First-principles data

ωB97M-V//ωB97X-D3(BJ) run on gas-phase dissociative electron attachment e⁻ + Cu(acac)(NCMe) → Cu(NCMe) + acac⁻, NCMe: acetonitrile, acac: acetylacetonato (remark: not checked against measurements) finished: thermochemical threshold at 0 K = 1.43 eV
LAK ΔSCF on r²SCAN geometries run on amorphous InGaZnO_x (In/Ga/Zn molar ratio 4/1/1), In atom (neighbours O at 2.10, 2.11, 2.13 and 2.31 Å; H at 1.82 and 2.29 Å; nearest metal In at 3.17 Å; 1.82 Å from the defect) at an O vacancy holding two H (charge 0; as two H on metals; the missing O was bonded to 3 In and 1 Zn; nearest metals In at 2.1 Å, In at 2.1 Å, In at 2.1 Å, In at 3.3 Å and In at 3.8 Å) (remark: not checked against measurements; a learned potential made the glass; includes a lasting rearrangement of the glass) finished: core-electron binding energy shift ΔCEBE of In 3d from the In mean in the defect-free film = -0.03 eV
PBEsol run on isolated Cu_ad on Ir(111) with a 1/4 ML C adlayer (remark: the same calculation in r2SCAN+rVV10 missed its lab check on metal adatoms; the added element's arrangement is assumed) finished: Eb of the adatom relative to the free atom (negative = bound) = -4.157 eV
optB88-vdW//r²SCAN+rVV10 run on amorphous Si3N4 with 4.3 NH2 and 4.3 NH per nm², reaction Ru(tmm)(CO)3 → Ru(tmm)(CO)2* + CO (Ru(tmm)(CO)3 = tricarbonyl(trimethylenemethane)ruthenium) at a full inhibitor layer of butanoic acid (bound by nPrCOOH + NH2* → C4H7O2* + NH3; 4.3 per nm²), 1.16 nm² cell (remark: not checked against measurements; from a constrained structure, not a true saddle; its edge-sharing tetrahedra may be unusually reactive; one patch of a glass that a learned potential made; the slab has a lower form) finished: TS energy relative to separated reactants = 2.80 eV, surface reaction barrier starting from the adsorbed state = 3.57 eV, TS energy on the inhibited surface relative to that on the uninhibited surface, each at its best site = 2.09 eV
r²SCAN with a full core hole run on a-InGaZnO4 at a low density of 4.75 g/cm³, O atom (neighbours Ga at 1.82 Å (which has 4 O), Zn at 1.92 Å (4 O), In at 2.05 Å (5 O)), pristine structure from quench run 3, 1 eV line broadening, absolute energy scale set by the measured peak of ZnO (remark: such values missed their lab check; a learned potential made the glass) finished: onset energy of the oxygen K-edge NEXAFS spectrum at the 0.25 Mb level = 531.98 eV, O K-edge XAS intensity-weighted average energy (IWAE, 528–548 eV) = 538.88 eV, 1st peak energy in O K-XANES (of 4 peaks) = 535.1 eV, energy of the 2nd of 4 peaks in the O K-edge XANES = 536.9 eV, photon energy at the 3rd of 4 O K-edge absorption maxima = 543.5 eV, oxygen K-edge absorption peak energy (4th of 4 peaks) = 545.4 eV
HSE06 run on near-interfacial oxygen vacancy in the Al2O3/Al0.25Ga0.75N(0001) system, depth 4.8 Å in a-Al2O3 from interface 1 with the Ga face (0001) of Al0.25Ga0.75N, site with 3 Al neighbours, EF = EV(Al0.25Ga0.75N), referenced to isolated O2 molecules (remark: one site in one model; not checked against measurements) finished: E_f (q = +1) = 3.83 eV, E_f (q = 0) = 6.34 eV
optB88-vdW//rev-vdW-DF2 run on *CH2NC + *O → *CHNC + *OH on Co(0001) (remark: the same calculation in rev-vdW-DF2 missed its lab check) finished: barrier height from the separately adsorbed reactants = 1.39 eV
DD-r²SCAN run on alpha-Al2O3, Rh_Al center, spin state with total moment 1 μB for defect charge +1 and 0 μB for defect charge 0 (remark: such values missed their lab check) finished: PL FWHM (0 K, electron capture, initial charge +1) = 0.73 eV, emission linewidth at 0 K for hole capture by the 0 charge state = 0.71 eV
r²SCAN on r²SCAN+rVV10 geometries run on clean Rh(111) surface, intact adsorbed AlMe3, adsorption density 1.01 nm⁻² finished: post-adsorption work function φ = 4.49 eV
HSE06 on r²SCAN+rVV10 geometries run on bilayer HfS2 (parallel, AbC BcA stacking), stacking sequence read from the bottom up, capital letters denote anions (remark: not checked against measurements) finished: calculated Eg = 1.9 eV
HSE06-D3(BJ)//r²SCAN+rVV10 run on otherwise H-terminated Si(001)-(2×1), reaction GeCl2(g) → GeCl2* (addition to dangling bonds; the Ge atom bridges the two sites) at the two atoms of one dimer (bare Si and bare Si), 2.36 nm² supercell (remark: r2SCAN+rVV10 missed its lab check on barriers; a barrierless path may exist; a lower path may exist) finished: barrier height referenced to the adsorbed state = 1.44 eV, transition state energy with respect to the isolated reactants = -1.04 eV, energy barrier of the reverse step = 0.92 eV
r2SCAN run on Ga-Zn-O in the amorphous phase (Ga:Zn at. ratio 1:1), O vacancy (charge +1; the missing O was bonded to 4 Zn; nearest metals Zn at 1.9 Å, Zn at 1.9 Å, Zn at 2.1 Å, Zn at 2.8 Å and Ga at 3.3 Å) (remark: not checked against measurements; a learned potential made the glass; this form is never the stable one in HSE06) finished: overall ESR hyperfine broadening from In, Ga and H nuclei (standard deviation σ) = 2.7 mT, standard deviation of the full EPR spectrum due to In, Ga and H hyperfine splittings excluding the largest-contributing nucleus = 1.6 mT, unpaired-spin participation ratio relative to the cell size (about 160 atoms) = 0.055